Calculated properties

| formula | space group | theory | ordinary index no at 589 nm (E ⊥ c) | nc(589 nm) |
|---|---|---|---|---|
| MgMn6Nb4O18 | P3 | r2SCAN+U shifted to the HSE06 gap | 2.48 | 2.21 |